DFT results

Calculations on HfMoSe4 (space group P-3m1) (+0.75% biaxial strain in the (0001) plane) with PBE+D3(BJ) yield an a-axis length of 3.482 Å, a unit-cell parameter c of 25.26 Å, a volumetric mass density of 7.392 g/cc, an average nearest-neighbor distance of 2.610 Å, a shortest bond length from Mo to its first coordination sphere of 2.571 Å and a longest Mo bond length in the first coordination shell of 2.575 Å.

Calculations on GePb3 (space group P-4m2) (at 2 GPa) with PBE yield an a-axis length of 4.656 Å, a unit-cell parameter c of 6.705 Å, a volumetric mass density of 7.933 g/cc, an average nearest-neighbor distance of 2.825 Å, a shortest bond length from Ge to its first coordination sphere of 2.778 Å and a longest Ge bond length in the first coordination shell of 2.778 Å.

With PBE, we obtain for Re2Fe21C6 (space group Fm-3m) an a-axis length of 10.45 Å.

With PBEsol, we obtain for wurtzite Si0.5Ge0.5 an a-axis length of 3.900 Å, a unit-cell parameter c of 6.442 Å, a volumetric mass density of 3.942 g/cc, an average nearest-neighbor distance of 2.393 Å, a shortest bond length from Si to its first coordination sphere of 2.393 Å and a longest Si bond length in the first coordination shell of 2.410 Å.

Calculations on HfVO4 (space group #14) with PBEsol yield an a-axis length of 5.527 Å, a lattice parameter b of 4.701 Å, a unit-cell parameter c of 5.544 Å, a volumetric mass density of 7.370 g/cc, an average nearest-neighbor distance of 1.937 Å and a lattice parameter β (conventional cell) of 113.4 degrees.

With PBEsol, we obtain for TaZrSi2 (space group #166) ((0001) in-plane biaxial strain of -2%) an a-axis length of 3.617 Å, a unit-cell parameter c of 18.55 Å, a volumetric mass density of 7.782 g/cc, an average nearest-neighbor distance of 2.576 Å, a shortest bond length from Zr to its first coordination sphere of 2.645 Å and a longest Zr bond length in the first coordination shell of 2.645 Å.

With PBE, we obtain for SrHgPBr (space group #25) an a-axis length of 4.540 Å, a lattice parameter b of 6.102 Å, a unit-cell parameter c of 4.608 Å, a volumetric mass density of 5.190 g/cc, an average nearest-neighbor distance of 2.801 Å and a shortest bond length from Sr to its first coordination sphere of 3.080 Å.

With PBE, we obtain for rocksalt KCl an a-axis length of 6.382 Å, a volumetric mass density of 1.905 g/cc, an average nearest-neighbor distance of 3.191 Å and a shortest distance between potassium and a neighbouring atom of 3.191 Å. In experiments on it, a = 6.278 Å (NaCl structure) and the density is 2 g/cm³ (sylvite, specific gravity, rounded).

Calculations on TaPtSe4 (space group P2/m) with PBE+D3(BJ) yield an a-axis length of 5.743 Å, a lattice parameter b of 3.627 Å, a unit-cell parameter c of 6.260 Å, a volumetric mass density of 8.812 g/cc, an average nearest-neighbor distance of 2.556 Å and a lattice parameter β (conventional cell) of 90.44 degrees.

With PBEsol, we obtain for TaMo2CN2 (space group #8) ((100) in-plane biaxial strain of -1.6%) an a-axis length of 7.647 Å, a lattice parameter b of 2.852 Å, a unit-cell parameter c of 5.647 Å, a volumetric mass density of 11.39 g/cc, an average nearest-neighbor distance of 2.141 Å and a shortest bond length from C to its first coordination sphere of 2.151 Å.

Calculations on NbW (space group #65) with PBE yield an a-axis length of 3.229 Å, a lattice parameter b of 4.554 Å, a unit-cell parameter c of 4.605 Å, a volumetric mass density of 13.57 g/cc, an average nearest-neighbor distance of 2.791 Å and a shortest bond length from Nb to its first coordination sphere of 2.791 Å.

With PBEsol, we obtain for K2Br3 (space group #167) (P = 2 GPa) an a-axis length of 8.483 Å, a unit-cell parameter c of 14.59 Å, a volumetric mass density of 3.483 g/cc, an average nearest-neighbor distance of 3.100 Å, a shortest bond length from Br to its first coordination sphere of 3.100 Å and a longest Br bond length in the first coordination shell of 3.121 Å.